First-principles data

Crystal, Case, Method, Remark, "Fermi level, counted upwards from the conduction band minimum, at which the ion takes two electrons and parts into a neutral O vacancy and a distant ion (charge +1) [eV]"
one F atom replacing one O atom in a-InGaZnO4, "at an O site originally bonded to Zn at 1.96 Å, In at 2.03 Å, In at 2.08 Å", HISS, a learned potential made the glass; not checked against measurements; one site in one model, -0.10